Q: What does rev-vdW-DF2 give for Al(CH₃)/Co(0001)?
A: The sum of net atomic Bader charges over the adsorbate is 0.98 e, the adsorption-induced work function change at a coverage of one adsorbate per 0.85 nm² is -0.45 eV and the highest-frequency harmonic mode of the adsorbate is 3020 1/cm.